Calculated properties

transition-state theory on optB88-vdW//r²SCAN+rVV10 gives the reaction O-H* + MoCl5 → O-MoCl4* + HCl at a full inhibitor layer of (dimethylamino)trimethylsilane (bound by SiMe3(NMe2) + H* → SiC3H9* + C2H7N; 3.1 per nm²), less one molecule per cell, on hydroxyl-covered (-111) face of monoclinic-phase HfO2 with 2.3 singly coordinated and 2.3 bridging OH species per nm² (at a gas pressure of 10 Pa, in a 1.31 nm² simulation cell) (remark: not checked against measurements; from a constrained structure, not a true saddle; the reference layer relaxed to a lower form; with estimated vibrations) a log10(net TOF / s⁻¹) at 250 °C, without competing reactions of 3.9, a log10(net TOF / s⁻¹) at 400 °C, without competing reactions of 3.4 and a log10(net TOF / s⁻¹) at 550 °C, without competing reactions of 3.1.

optB88-vdW//r²SCAN+rVV10 gives the reaction [C8H20NSi]* + Ru(EtCp)2 → EtCp* + [C8H20NSi]Ru(EtCp)* (Ru(EtCp)2 = bis(ethylcyclopentadienyl)ruthenium) at a full inhibitor layer of (tert-butyl)(dimethylamino)dimethylsilane (bound by SiMe2(tBu)(NMe2) → SiC8H20N* + ½ H2; 1.9 per nm²) on bare Ru(0001) slab (cell footprint 1.57 nm²) (remark: not checked against measurements; from a constrained structure, not a true saddle) an apparent barrier (transition state vs. separated reactants) of 4.85 eV and an activation energy from the adsorbed state of 5.90 eV.

rev-vdW-DF2//r²SCAN+rVV10 predicts that the reaction [C4H9S]* + Hf(NEtMe)4 → NEtMe* + [C4H9S]Hf(NEtMe)3 (Hf(NEtMe)4 = tetrakis(ethylmethylamido)hafnium) at a full inhibitor layer of butanethiol (bound by BuSH → C4H9S* + ½ H2; 6.1 per nm²), less one molecule per cell, on bare W(110) slab (cell footprint 1.48 nm²) (remark: not checked against measurements; from a constrained structure, not a true saddle; the reference layer relaxed to a lower form) has an apparent barrier (transition state vs. separated reactants) of 7.60 eV and an activation energy from the adsorbed state of 8.22 eV.

rev-vdW-DF2//r²SCAN+rVV10 predicts that the reaction Mo(cht)(CO)3 → C10H7MoO3* + H* (by C-H scission, on the surface's metal atoms; Mo(cht)(CO)3 = tricarbonyl(cycloheptatriene)molybdenum) at a full inhibitor layer of aniline (bound by aniline → C6H6N* + ½ H2; 4.5 per nm²) on bare TiN(100) surface (cell footprint 1.78 nm²) (remark: not checked against measurements; from a constrained structure, not a true saddle; other bonds change too) has an apparent barrier (transition state vs. separated reactants) of 4.33 eV, an activation energy from the adsorbed state of 4.77 eV and an increase in TS energy caused by the inhibitor, relative to the uninhibited surface, each at its best site of 4.49 eV.

r²SCAN+rVV10 gives the reaction Ge-H* + MoO2Cl2 → Ge-Cl* + MoHO2Cl on Ge(100)-(2×1) with two H per dimer, one on each dimer atom (cell footprint 1.28 nm²) (remark: this method missed its lab check on barriers) an activation energy from the adsorbed state of 0.89 eV and an apparent barrier (transition state vs. separated reactants) of 0.41 eV.

transition-state theory on optB88-vdW//r²SCAN+rVV10 gives the reaction O-[C3H9Si]* + GaMe3 → O-GaMe2* + [C3H9Si]Me (GaMe3 = trimethylgallium) at a full inhibitor layer of (dimethylamino)trimethylsilane (bound by SiMe3(NMe2) + H* → SiC3H9* + C2H7N; 2.8 per nm²) on a-SiO2 (4.1 OH/nm²) (at a gas pressure of 10 Pa, in a 1.45 nm² simulation cell) (remark: not checked against measurements; one patch of a glass that a learned potential made; the slab has a lower form; with estimated vibrations) a log10 of the rate constant from the adsorbed state in s⁻¹ at 250 °C of -12.6.

rev-vdW-DF2//r²SCAN+rVV10 predicts that tetrakis(dimethylamido)hafnium adsorbed on a full inhibitor layer of isopropanol (bound by iPrOH → C3H7O* + ½ H2; 3.4 per nm²) on bare Cu(111) slab (cell footprint 1.48 nm²) (remark: not checked against measurements) has an adsorption energy for molecular (undissociated) adsorption, negative if favorable of -0.47 eV.

transition-state theory on r²SCAN+rVV10 gives the reaction Ru(tmm)(CO)3 → Ru(tmm)(CO)2* + CO (Ru(tmm)(CO)3 = tricarbonyl(trimethylenemethane)ruthenium) at a full inhibitor layer of butylphosphonic acid (bound by BuPO3H2 + OH* → PC4H10O3* + H2O; 3.4 per nm²) on amorphous MoO3 with an OH density of 4.1 nm⁻², as a model of native Mo oxide (at a gas pressure of 10 Pa, in a 1.46 nm² simulation cell) (remark: not checked against measurements; a structure isn't fully relaxed; from a constrained structure, not a true saddle; one patch of a glass that a learned potential made; with estimated vibrations) a log10(net TOF / s⁻¹) at 150 °C, without competing reactions of -21.3, a log10(net TOF / s⁻¹) at 250 °C, without competing reactions of -17.2 and a log10(net TOF / s⁻¹) at 350 °C, without competing reactions of -14.3.

transition-state theory on optB88-vdW//r²SCAN+rVV10 predicts that the reaction Mo(PhEt)2 → C16H19Mo* + H* (by C-H scission, with the H going to the surface's N; Mo(PhEt)2 = bis(ethylbenzene)molybdenum) on clean c-TaN(100), distorted (at a gas pressure of 10 Pa, in a 1.54 nm² simulation cell) (remark: r2SCAN+rVV10 missed its lab check on sticking probabilities; a higher saddle may lie on the way; a structure isn't fully relaxed; its electronic state is in doubt; the adsorbed molecule has a nearly broken bond; the ideal slab's distortion is peculiar to this cell; with estimated vibrations) has a log10 of the rate constant from the adsorbed state in s⁻¹ at 250 °C of 7.8.

transition-state theory on rev-vdW-DF2//r²SCAN+rVV10 predicts that the reaction [C7H5O2]* + MoO2Cl2 → Cl* + [C7H5O2]MoO2Cl* at a full inhibitor layer of benzoic acid (bound by PhCOOH → C7H5O2* + ½ H2; 2.0 per nm²) on bare Mo(110) slab (at a gas pressure of 10 Pa, in a 1.54 nm² simulation cell) (remark: not checked against measurements; a lower path may exist; from a constrained structure, not a true saddle; the product can fall back, so it assumes a further step that takes 1 s; the top may be a constrained point on the way into the layer; with estimated vibrations) has a log10(net TOF / s⁻¹) at 250 °C, without competing reactions of -10.2, a log10(net TOF / s⁻¹) at 400 °C, without competing reactions of -8.3 and a log10(net TOF / s⁻¹) at 550 °C, without competing reactions of -9.2.

rev-vdW-DF2//r²SCAN+rVV10 predicts that (cyclopentadienyl)tris(dimethylamido)hafnium adsorbed on a full inhibitor layer of octylphosphonic acid (bound by OctPO3H2 + NH2* → PC8H18O3* + NH3; 4.3 per nm²) on amorphous Si3N4 with 4.3 NH2 and 4.3 NH per nm² (1.16 nm² cell) (remark: not checked against measurements; one patch of a glass that a learned potential made; the slab has a lower form) has an adsorption energy for molecular (undissociated) adsorption, negative if favorable of -0.55 eV.

transition-state theory on optB88-vdW//r²SCAN+rVV10 gives tetrakis(dimethylamido)hafnium adsorbed on a full inhibitor layer of (dimethylamino)trimethylsilane (bound by SiMe3(NMe2) → SiC5H14N* + ½ H2; 1.9 per nm²) on bare Ir(111) slab (cell footprint 1.59 nm²) (remark: not checked against measurements; with estimated vibrations) an Arrhenius parameter E_a of molecular desorption at 250 °C of 0.91 eV, a decadic logarithm of the molecular desorption rate constant in s⁻¹ at 150 °C of 8.2, a decadic logarithm of the molecular desorption rate constant in s⁻¹ at 250 °C of 10.3 and a decadic logarithm of the molecular desorption rate constant in s⁻¹ at 350 °C of 11.7.